Computed values

clean Ir(111), band of the wag of SiH2 bonded to three Ir (mixed with the in-plane vibration of H bonded to three Ir; one mode per cell) at the reacting site before the step SiH3* → SiH2* + H* (earlier: SiH4 dissociates at its bond to H), 1.0 nm² cell / r²SCAN+rVV10 (remark: one H had left the Si atom beforehand, which the equation doesn't show) / assigned motion's contribution to the vibrational band: 76 %
amorphous WO3, reaction W-O + HBr → W-Br + H-O of one molecule with one W-O bond, at one 1.91 Å bond picked as typical, with the attacked W bonded to 5 O, and the leaving O to 2 W at an angle of 108° to the bond / r²SCAN+rVV10 (remark: barely checked against measurements; a learned potential made the glass; its cells are open ones, with large voids; probably about 0.2 eV too low, to judge by coupled cluster on molecules; the search is unsure in glasses with a metal; the attacked bond doesn't fully break) / TS energy (relative to the isolated molecule and bare glass): 0.19 eV / barrier to reaction from the molecule's energetically most favourable state beside the bond: 0.78 eV
an extra Ge atom in amorphous silicon oxycarbide with 9% C and no H, charge +2, mean over cells' lowest sites / DFT (r2SCAN) (remark: this method missed its lab check; the glass is a bond-switching model) / nearest-neighbour distance from Ge: 1.77 angstrom
a free-standing (111) film of 6 cation layers cut from cubic (fluorite, Fm-3m) CeO2, 1×2 cell, bare, doped with 2 La for Ce and 1 O vacancy per 102 Å² cell, dopants in the outermost cation layer / one-shot HSE06 on r²SCAN+rVV10 orbitals and geometries (remark: not checked against measurements) / solution energy (taking up hexagonal La2O3 and giving off fluorite CeO2): -0.558 eV per La
isolated Co(ads) on biaxially strained Rh(111) (ε = −1.5%, compressive) / RPBE (remark: the same calculation in r2SCAN+rVV10 missed its lab check on metal adatoms) / ΔE_ads from the free atom (negative = exothermic): -3.144 eV
individual Mg adatom at the Cu(111) B-step with triangular microfacets / r²SCAN+rVV10 / distance to the nearest Cu atom at the step's foot: 2.60 angstrom / qB at the foot of the step: 1.31 e / Hirshfeld spin moment, absolute value, at the step's foot: 0.00 Bohr magnetons
amorphous In-Ga-Zn-O (In:Ga:Zn = 1:3:6), O atom (bonded to 4 Zn; 3.30 Å from the defect) at an O vacancy (charge 0; the missing O was bonded to 1 Ga and 3 Zn; nearest metals Zn at 1.7 Å, Zn at 1.7 Å, Zn at 1.9 Å, Ga at 2.1 Å and Ga at 3.3 Å) / HSE06 on r²SCAN geometries (remark: such values missed their lab check; a learned potential made the glass; the sign means little, as η is near 1) / ¹⁷O QCC (C_Q): -2.39 MHz
the reaction AlH2(Cp)* → AlH(Cp)* + H* on Al-terminated Ni2Al3(10-11) / RPBE//rev-vdW-DF2 (remark: an adsorbate's ring lies on the surface, and has nearly left its metal; the top lies below the separated reactants or products) / forward barrier Ea,fwd, referenced to the adsorbed reactant: -0.15 eV
diamond(111), with one H on each top C atom, after adsorbing 6.8 HF per nm², 0.88 nm² cell / r²SCAN+rVV10 (remark: a rebuilt layer, which a real surface needn't reach) / mean Bader charge before modification of surface C bonded to 1 F of the added atoms: 0.02 e / post-modification mean Bader charge of surface C bound to 1 added F: 0.29 e / avg. C-C back bond length, surface before modification, intact bonds, surface C with 1 added F: 1.532 angstrom / mean C–C back-bond length after modification, intact back bonds of surface C bonded to 1 added F: 1.572 angstrom
amorphous InGaZnO4 surface with OH at an areal density of 6.9 nm⁻², surface O atom (bonded to 2 Ga, and to Hf of the adsorbate; 1.4 Å below the adsorbate-free surface's top heavy atom) beside the adsorbed product of the step O-Hf(NEtMe)3* + H2O → O-Hf(NEtMe)2(OH)* + HNEtMe (earlier: Hf(NEtMe)4 binds at O-H and loses NEtMe as HNEtMe), coverage 0.86 per nm² / r²SCAN on r²SCAN+rVV10 geometries (remark: one small patch, and a learned potential made the glass; the surface is metastable, as it has a lower form; the product may have lower forms) / Bader atomic charge q(O) in the electronic ground state: -1.31 e / QTAIM charge of O in the presence of the core hole, including the hole's charge: -0.79 e
substitutional lithium on an molybdenum site in a-Mo2C, mean over sites / DFT (r2SCAN) (remark: not checked against measurements; a learned potential made the glass; only 1 site gave a value; sites were chosen for an easy hop of the host's atom) / binding energy to a neighboring Mo vacancy (positive = attractive): 0.40 eV / vacancy exchange barrier with a neighboring Mo vacancy: 0.11 eV / difference in vacancy-mediated diffusion activation energy from Mo self-diffusion, taken as barrier difference less vacancy binding energy: -1.14 eV
second transition state in the aqueous oxidation of the Si-H bond of SiH2(NH2)-H (a cluster model of hydrogen-rich nitride or polysilazane) by peracetic acid, 3 further explicit waters, etchant at 1 mol/L, multistep oxidation; at this point: H-O forms, Si-H breaks and O-O breaks / ωB97M-V/SMD//B3LYP-D4 / WBI of the Si–H bond to the leaving group: 0.59 / intrinsic atomic orbital partial charge on the central silicon atom: 1.06 e / IAO charge on the leaving H: -0.15 e
Ga-Zn-O in the amorphous phase (Ga:Zn at. ratio 5:1), Ga atom (with a share of the trapped electrons; neighbours O at 1.84, 1.94 and 2.00 Å; nearest metal Ga at 2.46 Å; 1.52 Å from the defect) at an O vacancy (charge 0; the missing O was bonded to 3 Ga; nearest metals Ga at 1.5 Å, Ga at 1.6 Å, Ga at 2.1 Å, Ga at 3.6 Å and Ga at 3.7 Å) / DFT (r2SCAN) (remark: such values missed their lab check; a learned potential made the glass) / nuclear quadrupole coupling constant C_Q of ⁷¹Ga: -37.0 MHz / ηQ: 0.50
Y segregant at the Σ3 (111)[1-10] STGB in bcc Mo, one solute atom per 0.69 nm² / DFT (r2SCAN) (remark: this method missed its lab check) / segregation energy at the most stable site, relative to a substitutional site in bulk Mo (negative = favorable segregation): -1.33 eV
orthorhombic HfAu3 (Pmmn), (011) top surface, current in that plane and perpendicular to [100], single crystal with fully diffuse surfaces, with the a axis shorter than b / r²SCAN + a Boltzmann size-effect model (remark: not checked against measurements; its bulk resistivity comes from a calculation that missed its lab check) / ρ_film (5 nm, 295 K): 40.2 μΩ·cm / ρ_film (10 nm, 295 K): 31.0 μΩ·cm / ρ_film (20 nm, 295 K): 26.4 μΩ·cm
amorphous In-Ga-Zn-O (In:Ga:Zn = 5:1:6), Zn atom (bonded to 5 O; to 4 O without the defect; 2.73 Å from the defect) at an O vacancy holding two H (charge +2; as one H on metal and a hydroxyl; the missing O was bonded to 1 In and 2 Zn; nearest metals Zn at 1.9 Å, Zn at 2.0 Å, In at 2.2 Å, Zn at 2.7 Å and Zn at 3.1 Å) / LAK on r²SCAN geometries (remark: such values missed their lab check; a learned potential made the glass) / ⁶⁷Zn NMR quadrupolar coupling parameter C_Q: 15.8 MHz
transition state for F diffusion into Ti(0001), 1.9 F atoms/nm², between its most stable site on the surface and that up to 2.15 Å deep / rev-vdW-DF2 (remark: magnetic, but relaxed without spin) / vertical position of F above the clean surface's outermost atoms: -0.51 angstrom / shortest F–Ti distance: 2.03 angstrom / Bader effective charge of F: -0.92 e
rhombohedral LaAlO3 (R-3c), antimony interstitial (Sb_i), in the lowest form on its migration path / DFT (r2SCAN) (remark: rough, as the host's stress is far from linear; a rival form or path lies close; not checked against measurements) / relaxation volume at charge +3, Fermi level at the top of the valence band: 33.7 Å3 / defect relaxation volume in charge state +3 at EF = E_CBM: 30.9 Å3
amorphous In-Ga-Zn oxide (In:Ga:Zn = 2:3:1), O atom (bonded to 3 Ga; 3.43 Å from the defect) at an O vacancy holding two H (charge +2; as one H on metal and a hydroxyl; the missing O was bonded to 2 In and 2 Ga; nearest metals Ga at 1.9 Å, Ga at 2.4 Å, In at 2.5 Å, In at 3.0 Å and In at 3.4 Å) / DFT (r2SCAN) (remark: such values missed their lab check; a learned potential made the glass) / ¹⁷O QCC (C_Q): 4.44 MHz / ηQ: 0.45
monoclinic Ga2O3, defect pair of a sulfur-on-oxygen substitution and a gallium vacancy (S_O–V_Ga), on the Ga site with 4 O neighbours at a mean 1.84 Å and the O site with 3 Ga neighbours at a mean 1.91 Å, net spin 0 μB at charge -1 and 1 μB at charge -2, in a metastable form at charge -1 / hybrid DFT (HSE06) (remark: the same atoms are lower as another defect; a lower electronic state was found; one charge is never the lowest (negative U); such values missed their lab check) / lattice relaxation energy in charge state -1, starting from the relaxed structure of charge state -2: 2.18 eV
m-ZrO2, tantalum-on-zirconium substitution (Ta_Zr), charge 0, spin 1/2, about C1 symmetry, nucleus: O with 1 Ta at 2.15 Å and 3 Zr at 2.18 to 2.29 Å, 2.15 Å from the atom with the most spin / r²SCAN on HSE06 geometries (remark: in a test radical the isotropic part was over 25% off the all-electron value) / isotropic ¹⁷O HFCC: -1.99 MHz / axial component of the ¹⁷O hyperfine tensor, (A∥ − A_iso)/2: -3.85 MHz
Cu-segregated Ir(111)/TiN(001) coincidence interface, substituting on the most compressed Ir site, one solute atom per 1.02 nm², matched at 16:11 surface cells, rotated by 4.3°, TiN strained by 3.6% and 0.3% / DFT (r2SCAN) (remark: not checked against measurements; an idealized interface, with no sites tried inside the TiN) / energy change on moving the solute from a substitutional site in bulk Ir to the segregation site: -0.26 eV
adsorbate-free InN(11-20), reaction Al(CH3)3(g) → Al(CH3)2* + CH3* (dissociative adsorption; Al(CH3)2 goes to the N atom and CH3 to the In atom) at two bonded surface atoms (bare In and bare N), 1.40 nm² cell / ωB97M-V//r²SCAN+rVV10 (remark: r2SCAN+rVV10 missed its lab check on barriers; the saddle covers only part of the step; the saddle may be that of another motion) / activation energy from the adsorbed state: 0.43 eV / saddle-point energy relative to the separated reactants: -2.51 eV / reverse activation energy: 0.22 eV
polar orthorhombic (Pca21) Hf0.5Zr0.5O2 with Gd on 12.5% of the cation sites and F on 6.25% of the anion sites, stress-free, one quasi-random Hf14Zr14Gd4O60F4 cell / DFT (r2SCAN) (remark: not checked against measurements) / bulk modulus (Voigt–Reuss–Hill average): 203 GPa / Hill shear modulus, GH: 100 GPa
zircon-type HfSiO4, defect pair of a silicon antisite on the hafnium site and a hafnium vacancy (Si_Hf–V_Hf), charge -1, spin 1/2, about C1 symmetry / hybrid DFT (HSE06) / combined contribution of all hafnium atoms to the net spin magnetisation: -0.01 electrons / combined contribution of all oxygen atoms to the net spin magnetisation: 1.01 electrons / combined contribution of all silicon atoms to the net spin magnetisation: -0.01 electrons
m-Hf0.5Zr0.5O2 (101) slab in vacuum (P21/c, 8 cation layers), Hf and Zr in alternate planes, with 2 H2O taken up on each face per 41 Å² cell / one-shot HSE06 on r²SCAN+rVV10 orbitals and geometries (remark: this method missed its lab check; sensitive to the arrangement of H; the k-mesh can miss a band edge) / depth of the bulk valence band maximum below the average of the two surface vacuum levels: 7.84 eV
In-Ga-O in the amorphous phase (In:Ga at. ratio 2:1), In atom (bonded to 6 O at 2.04 to 2.48 Å), defect-free, quenched sample 8 / r²SCAN with semicore states (remark: such values missed their lab check, which had only other elements; a learned potential made the glass) / indium-115 quadrupolar coupling C_Q: -187 MHz
HfO2:Y (Pca2₁, 6.25% cation-site substitution, 1.56% of O sites vacant for charge balance), (001) film at -2% biaxial strain, one quasi-random Hf30Y2O63 cell, uniform polarization reversal with the polar and spacer layers swapping roles / r²SCAN+rVV10 / average displacement of the anions with respect to the cations: 0.564 angstrom / mean effective charge of an anion over its switching displacement: -2.02 e
bimolecular gas-phase exchange TiF4 + SiCl(CH3)3 → TiClF3 + SiF(CH3)3 / transition-state theory with Eckart tunneling on PBE0-D3(BJ)//ωB97X-D3(BJ) (remark: not checked against measurements) / common logarithm of the high-pressure limiting rate coefficient in cm³ molecule⁻¹ s⁻¹ at 100 °C: -25.4 / common logarithm of the high-pressure limiting rate coefficient in cm³ molecule⁻¹ s⁻¹ at 200 °C: -23.2 / common logarithm of the high-pressure limiting rate coefficient in cm³ molecule⁻¹ s⁻¹ at 300 °C: -21.7 / common logarithm of the high-pressure limiting rate coefficient in cm³ molecule⁻¹ s⁻¹ at 400 °C: -20.7
clean Ru(0001), ordered monolayer of the sulfonic acid C10H5F17O3S (R-SO3H → RSO3* + ½ H2, R = 1H,1H,2H,2H-perfluorodecyl), 3.17 molecules per nm², 2 per cell / rev-vdW-DF2 / number of gauche torsions along the tails, Ng: 0 per cell / average number of bonds to the surface: 3 per molecule / mean molecule–substrate oxygen–ruthenium bond distance: 2.23 angstrom
cubic ZnS, nitrogen-on-sulfur substitution (N_S), net spin 0 μB at charge +1 and 1 μB at charge 0 / hybrid DFT (HSE06) (remark: it has rearranged away from the named sites; the carrier changes its orbital on the way; one vibration describes it poorly; from an extrapolated curve; such barriers missed their lab check, and real ones can be far lower) / classical electron capture barrier at charge +1 from the configuration coordinate diagram: 0.01 eV
wurtzite Al0.67Sc0.33N with As on 8.33% of the anion sites, stress-free, one quasi-random Al32Sc16N44As4 cell / DFT (LDA) (remark: the same calculation in r2SCAN+rVV10 missed its lab check) / high-frequency relative permittivity ε∞ perpendicular to c: 6.11 / out-of-plane optical dielectric constant (parallel to c): 6.72